{"formula": "Al2Se2Te", "sg": "I41md", "case": "at 4 GPa", "xc": "DFT-r2SCAN", "lowest optical phonon frequency at Γ (imaginary shown as negative) [cm⁻¹]": 55.29, "average lattice thermal conductivity at room temperature [W/m-K]": 4.130, "phonon thermal conductivity κ_ph in the plane normal to c at room temperature [W/m-K]": 4.128, "κ_ph ∥ c at room temperature [W/m-K]": 4.135, "average lattice thermal conductivity of the isotopically pure crystal at room temperature [W/m-K]": 4.236}
{"formula": "LiFeF4", "sg": "Cmmm", "case": "+0.8% uniaxial strain along [100]", "xc": "DFT-PBEsol", "Γ-point frequency of the computational cell's topmost phonon branch [cm⁻¹]": 523.3, "maximum site-projected spin moment [μB]": 3.919, "strain energy [meV atom⁻¹]": 0.328, "uniaxial stress σ (positive in tension) [GPa]": 1.191}
{"formula": "ScRhPt2", "sg": "P4/mmm", "xc": "PET-OMat-S (machine-learned potential)", "remark": "without LO-TO splitting", "highest optical phonon frequency at Γ [cm⁻¹]": 234}
{"formula": "Ni2RhAl", "sg": "P4/mmm", "case": "on the lattice of Pt2RhAl", "xc": "HISS", "remark": "without LO-TO splitting", "highest optical phonon frequency at Γ [cm⁻¹]": 227}